DFT results

We ran r²SCAN+SOC on tetragonal AgAlSe2 [P-4m2, tetragonal] (-1.5% (001) biaxial strain) and found that its strain energy is 2.392 meV per atom and its average of the two in-plane principal stresses (tension taken as positive) is -1.044 GPa.

We ran DFT (PBEsol) on trigonal InAl5As3Sb3 [P3m1, trigonal] ((11-20) in-plane biaxial strain of -1.5%, no out-of-plane cell relaxation) and found that its strain energy is 5.515 meV per atom and its average of the two in-plane principal stresses (tension taken as positive) is -2.263 GPa.

When cubic BaPt4Cd [F-43m, cubic] (+1% (001) biaxial strain) is calculated with PET-MAD-S 1.6 (machine-learned potential), the strain energy is 1.951 meV per atom and the average of the two in-plane principal stresses (tension taken as positive) is 1.556 GPa.

When cubic CaPdF6 [Fm-3m, cubic] (+2% (111) biaxial strain) is calculated with r2SCAN meta-GGA, the strain energy is 1.833 meV per atom and the average of the two in-plane principal stresses (tension taken as positive) is 0.835 GPa.

When B4 MgSe (-2.4% (10-10) biaxial strain) is calculated with DFT (PBEsol), the strain energy is 5.823 meV per atom and the average of the two in-plane principal stresses (tension taken as positive) is -1.456 GPa.

We ran r2SCAN meta-GGA on tetragonal ordered Sn0.1Ge0.3Si0.6 [I-4m2, tetragonal] (-3% strain along [110], no Poisson relaxation) and found that its strain energy is 8.963 meV per atom and its stress along the uniaxial loading direction (positive for tension) is -4.368 GPa.

When hexagonal Gd2O3 [P-3m1, trigonal] (-3.6% (10-10) biaxial strain) is calculated with PET-OMat-S (machine-learned potential), the strain energy is 14.05 meV per atom and the average of the two in-plane principal stresses (tension taken as positive) is -4.596 GPa.

We ran DFT-LDA on Mg3BN3 [P4/mmm] (+1.5% biaxial strain in the (001) plane) and found that its strain energy is 4.402 meV per atom and its average of the two in-plane principal stresses (tension taken as positive) is 4.044 GPa.

We ran DFT (PBEsol) on tetragonal CsPbBr3 [I4/mcm, tetragonal] (-0.8% (110) biaxial strain) and found that its strain energy is 0.806 meV per atom and its average of the two in-plane principal stresses (tension taken as positive) is -0.418 GPa.

We ran r²SCAN+rVV10 on MnGaGe [P4/nmm] (-2.4% uniaxial strain along [100]) (remark: doubtful) and found that its strain energy is 2.325 meV per atom.

We ran r2SCAN meta-GGA on tetragonal AgCuTl2S4 [I-42m, tetragonal] (+3.6% (001) biaxial strain) and found that its strain energy is 8.265 meV per atom and its average of the two in-plane principal stresses (tension taken as positive) is 1.486 GPa.

We ran PET-OMat-S (machine-learned potential) on rhombohedral Ba2Rh2Zn [R-3m, rhombohedral] ((0001) in-plane biaxial strain of -2.4%, no out-of-plane cell relaxation) and found that its strain energy is 12.31 meV per atom and its average of the two in-plane principal stresses (tension taken as positive) is -2.436 GPa.